Within vdW-DF-C09, the (11-20) surface plane of Pt-Ag-Cu-Al compound PtAgCu5Al (R3m, #160) (4.2 Å film) (remark: doubtful: it includes the strain energy of another functional's geometry) is found to have a surface energy of 1.9 J/m².
Within v2-sregTM, Fe13Ge3 (Pm-3m) is found to have a density of states within about 0.4 eV of the Fermi level of 0.835 states/eV per atom, a spin polarisation near the Fermi level of -31.75 % and a largest spin moment on one atom of 2.571 μB.